Computed values

With rev-vdW-DF2, we obtain for the band of the bend of OH bonded to Si (one mode per cell) at the reacting site before the step Mg-O-H* + Hf(NMe2)4 → Mg-O-Hf(NMe2)3* + HNMe2 (earlier: MgCp2 binds at O-H and loses Cp as CpH, then H2O replaces the grafted group's Cp with OH, releasing CpH) on OH-terminated α-cristobalite SiO₂(101) with 4.9 single Si-OH groups per nm² (1.6 nm² per periodic cell) (remark: not checked against measurements; other bonds also changed, which the equation doesn't show) an I_IR per cell (E ⊥ surface) of 54 km/mol.